Within DFT (PBEsol), monoclinic BGaO6Sc2 [No. 11] is found to have a magnetization M of 0.00 μ_B/atom.
Within r²SCAN+rVV10, rhombohedral N4Zr3 [No. 166] is found to have a magnetization M of 0.00 μ_B/atom.
Within r²SCAN+rVV10, CSZr2 MAX phase is found to have a magnetization M of 0.00 μ_B/atom.
AgCuSe [P4/nmm] was studied in r2SCAN meta-GGA, where its magnetization M equals 0.00 μ_B/atom.
Within r²SCAN+rVV10, rhombohedral NPoY2 [No. 166] (remark: the magnetic order is undecided) is found to have a magnetization M of 0.08 μ_B/atom.
Within r2SCAN meta-GGA, hexagonal H2LiOSc [No. 187] is found to have a magnetization M of 0.00 μ_B/atom.
Within r²SCAN+D4, hexagonal Cl3LiZr [No. 174] is found to have a magnetization M of 0.00 μ_B/atom.
Within r2SCAN meta-GGA, CaTeF6 [P1] is found to have a magnetization M of 0.00 μ_B/atom.
hexagonal PoSnTh2 [No. 194] was studied in r2SCAN meta-GGA, where its magnetization M equals 0.00 μ_B/atom.
rhombohedral AlCOSc [No. 166] was studied in DFT (PBEsol), where its magnetization M equals 0.00 μ_B/atom.
Within r2SCAN meta-GGA, Ga2SiS5 [Imm2] is found to have a magnetization M of 0.00 μ_B/atom.
Within DFT (PBEsol), hexagonal B2Be3Mo [No. 191] is found to have a magnetization M of 0.00 μ_B/atom.
Within r²SCAN+rVV10, beta-BaO8P2Zr is found to have a magnetization M of 0.00 μ_B/atom.
orthorhombic BiCl2CuS [No. 36] was studied in HSE06 hybrid DFT, where its magnetization M equals 0.00 μ_B/atom.
Within r²SCAN+rVV10, cubic BaPbO3 [Pm-3m] is found to have a magnetization M of 0.00 μ_B/atom.
Within r²SCAN+D3, orthorhombic BrOSb [No. 62] is found to have a magnetization M of 0.00 μ_B/atom.